First-principles data

PbSi5C2Ge4 (space group Pm), lattice parameters set to SnSi5C2Ge4 values | optB88-vdW (remark: doubtful) | density of states within about 0.4 eV of the Fermi level 0.243 states/eV per atom
Pd-In-Sn compound Pd8In3Sn (space group P-6m2) | r²SCAN | density of states within about 0.4 eV of the Fermi level 0.365 states/eV per atom